formula, symmetry, case, theory, remark, result
hexagonal B2 Zr1, P6/mmm, "ruthenium substitutional on boron, chemical potentials bounded by the elemental phases or spontaneous vacancy formation, competing compounds not considered", optB86b-vdW on r²SCAN geometries, not checked against measurements; may not be converged with the cell's size, "solution energy of Ru under Zr-rich conditions, relative to bulk Ru 4.18 eV; solution energy of Ru under B-rich conditions, relative to bulk Ru 5.76 eV"
the gas-phase dissociation NbOBr3 → NbBr3 + O, -, -, CCSD(T)//ωB97X-D3(BJ), not checked against measurements; some of this molecule's thresholds have a large triples correction, bond dissociation energy (BDE) at 0 K 7.64 eV
clean (110) face of TiO2 in the rutile structure, -, surface Ti atom (bonded to 5 O; 1.4 Å below the surface's top heavy atom; one of 6 alike), PBEsol ΔSCF on r²SCAN+rVV10 geometries, "its calibration, in a metal, may not carry over; less sure, as electrons probably drifted into a level that the hole pulls down; less sure for a transition metal in a compound", "Ti 2p3/2 CEBE (vs. vacuum, calibrated to one measured line) 463.35 eV"
"TaN/Al0.75Sc0.25N/TaN stack in short circuit ((0001)-oriented wurtzite film, Ta-terminated (111) electrodes)", -, "8 cation monolayers, zigzag-chain minority-cation order, rs-TaN epitaxially strained to the film, abrupt interfaces, single-domain state, values for the interface that P points toward", r²SCAN+rVV10, not checked against measurements; an electrode reconstructed, "film–electrode spacing, measured from the outermost cations to the first electrode plane 2.64 Å; rumpling of the electrode's first atomic plane 0.20 Å; net charge of the nearer electrode half by Bader partitioning, normalised to interface area -2.15 e/nm²; mean Bader charge on the outermost nitrogen atoms of the film -2.26 e; signed distance from the film's outermost cation plane to its outermost nitrogen atom (outward positive) -0.47 Å"
"AlN with 41.7% cation-site In doping in the layered-hexagonal (h-BN-type) phase, layers held planar", -, "fully relaxed, single Al28In20N48 SQS", DFT-LDA, not checked against measurements, a-axis length 3.443 Å; cell parameter c 4.522 Å
low quartz (SiO2), -, "complex of an interstitial hydrogen atom and a silicon vacancy, charge +1, spin 1, about C1 symmetry, nucleus: O with 1 O at 1.21 Å, part of the defect, 1.21 Å from the atom with the most spin", r²SCAN on HSE06 geometries, -, nuclear quadrupole coupling constant of ¹⁷O -8.84 MHz; spin-up minus spin-down electron count in the atom's Voronoi cell 0.959 electrons
"gas-phase ion-pair formation e⁻ + Ir(C4H6) → Ir⁻ + 1,3-C4H6⁺ + e⁻", -, ligand: butadiene, ωB97M-V//ωB97X-D3(BJ), not checked against measurements, thermochemical threshold at 0 K 9.36 eV
bare Ru(0001), -, "reaction Mo(MeCp)(CO)2(NO) → Mo(MeCp)(CO)2* + NO* (Mo(MeCp)(CO)2(NO) = dicarbonyl(methylcyclopentadienyl)(nitrosyl)molybdenum), 1.01 nm² cell, gas at 10 Pa", transition-state theory on rev-vdW-DF2//r²SCAN+rVV10, this method missed its lab check on sticking probabilities; with estimated vibrations, "log10 k_fwd (k_fwd in s⁻¹, adsorbed reactant) at 250 °C 7.5"